1. Na2RbCs3As2 [P3m1]: WC (remark: doubtful: it includes the strain energy of another functional's geometry) energy of mixing from Rb2NaAs and Cs2NaAs in the P63/mmc structure 2.510 meV/atom